Calculated properties

orthorhombic Ru₄SiGe in Pmc2₁, 1 + 1 superlattice
functional: PBEsol
transverse elastic wave velocity in the polycrystal: 3.182 km/s
Debye temperature (elastic): 449.0 K

tetragonal CrInFCl₂ in P4/mmm
functional: PBEsol
transverse elastic wave velocity in the polycrystal: 2.313 km/s
Debye temperature (elastic): 284.1 K

HfTiWAl2Ga in Cm, 1 + 1 superlattice
functional: PBEsol
transverse elastic wave velocity in the polycrystal: 3.224 km/s
Debye temperature (elastic): 418.9 K

CdTiAlGa in Pmmm, 1 + 1 superlattice
functional: PBEsol
transverse elastic wave velocity in the polycrystal: 3.128 km/s
Debye temperature (elastic): 407.0 K

tetragonal In₂Cd₂AuRh in P4mm, 1 + 1 superlattice
functional: PBEsol
transverse elastic wave velocity in the polycrystal: 1.303 km/s
Debye temperature (elastic): 157.7 K